{"formula": "IrFeCaSi2", "sg": "I-4m2", "xc": "r2SCAN", "crystallographic density D_x [g/cc]": 7.04, "formation energy ΔE_cp relative to the most competing phases [meV/atom]": 23, "cohesive energy E_c [eV atom⁻¹]": 5.32, "total density of states (TDOS) at E_F [per eV per atom]": 0.38}
{"formula": "FeCrO3", "sg": "R3c", "xc": "r2SCAN+U", "maximum on-site magnetic moment [μ_B]": 3.89, "μ_0M [T]": 0.00, "energy change from FM to the most stable non-FM ordering [meV per magnetic atom]": -140}
{"formula": "SrCa2In2N4", "sg": "Pnnm", "xc": "r2SCAN", "crystallographic density D_x [g/cc]": 4.97, "formation energy ΔE_cp relative to the most competing phases [meV/atom]": 126, "cohesive energy E_c [eV atom⁻¹]": 3.92}
{"formula": "ZnAg3O2", "sg": "P-4m2", "xc": "r2SCAN", "formation energy from the elements [eV atom⁻¹]": -0.52}
{"formula": "TlNdTe2", "sg": "R-3m", "xc": "r2SCAN+rVV10", "formation energy from the elements [eV atom⁻¹]": -1.25}
{"formula": "SnMgAg2S4", "sg": "P-42m", "xc": "AFQMC on cohesion (against r2SCAN)", "change in cohesive energy on going from DFT to auxiliary-field QMC [eV atom⁻¹]": 0.05}
{"formula": "Mn6Mg7Li31N26", "sg": "P1", "xc": "r2SCANh", "computed E_g [eV]": 0.64}
{"formula": "ZrLa3N4", "sg": "I-43m", "xc": "r2SCAN", "crystallographic density D_x [g/cc]": 7.07, "formation energy ΔE_cp relative to the most competing phases [meV/atom]": 30, "cohesive energy E_c [eV atom⁻¹]": 6.20, "total density of states (TDOS) at E_F [per eV per atom]": 0.24}
{"formula": "BiPtTiO6", "sg": "P312", "xc": "r2SCAN+rVV10", "atomic volume [Å³/atom]": 12.2}
{"formula": "YIn4N5", "sg": "Pnma", "xc": "r2SCAN", "atomic volume [Å³/atom]": 15.7}
{"formula": "InMnSi", "sg": "P21", "xc": "r2SCAN", "remark": "the magnetic order is undecided", "maximum on-site magnetic moment [μ_B]": 2.77, "μ_0M [T]": 0.48, "magnitude of the spin polarization at the Fermi level [%]": 27, "energy change from FM to the most stable non-FM ordering [meV per magnetic atom]": 0.0}
{"formula": "Ti2ZnSe4", "sg": "Fd-3m", "case": "double counting: fixed, bands: pbesol, kelvin: 600", "xc": "PBEsol+DMFT at 600 K with a fixed double counting, paramagnetic", "DMFT-calculated electronic gap of the paramagnet [eV]": 0.0, "correlation-induced mass enhancement calculated with DMFT": 1.79, "DMFT Sommerfeld coefficient per mole of formula units [mJ/(mol K²)]": 37.6, "largest persistent on-site moment along one axis in the paramagnetic DMFT solution [μ_B]": 0.63, "maximum DMFT instantaneous local moment √⟨m_z²⟩ [μ_B]": 1.57}